DFT results

At the r2SCAN+rVV10 level, bcc Mo(110) on double perovskite Ca<sub>3</sub>WO<sub>6</sub>(001), coincidence cell 3 (remark: this method failed a lab check: work of separation) shows a work of separation of 1.75 J/m².
At the r2SCAN+rVV10 level, I41/amd Sn(100) on P21/c Pt5Se4(001) shows a work of separation of 1.19 J/m², a shortest distance across of 2.75 Å and a contact potential of -1.38 eV.
At the r2SCAN+rVV10 level, hexagonal LaGa<sub>2</sub>(0001) on tetragonal KInTe<sub>2</sub>(100) (remark: this method failed a lab check: work of separation) shows a work of separation of 1.76 J/m².
At the r2SCAN+rVV10 level, tetragonal Ba<sub>2</sub>SnO<sub>4</sub>(001) on tetragonal Bi<sub>2</sub>OS<sub>2</sub>(001) shows a work of separation of 0.655 J/m², a shortest distance across of 3.20 Å and an interface dipole of -1.65 eV.
At the r2SCAN+rVV10 level, C2/c Li3TaO4(001) on P21/c As2Se3(010) shows a work of separation of 0.371 J/m², a shortest distance across of 2.78 Å and an interface dipole of 0.168 eV.
At the r2SCAN+rVV10 level, cubic ScNiBi(110) on orthorhombic Ca<sub>2</sub>Si(011) shows a work of separation of 1.34 J/m², a shortest distance across of 2.46 Å and an interface dipole of 1.63 eV.
At the r2SCAN+rVV10 level, orthorhombic Ba<sub>3</sub>P<sub>4</sub>(100) on TiO<sub>2</sub>(100) [P4<sub>2</sub>/mnm], coincidence cell 2 shows a work of separation of 0.960 J/m², a shortest distance across of 2.66 Å and an interface dipole of -2.66 eV.
At the r2SCAN+rVV10 level, cubic KBr(100) on rock-salt LiF(100) shows a work of separation of 0.226 J/m², a shortest distance across of 2.81 Å and an interface dipole of 0.247 eV.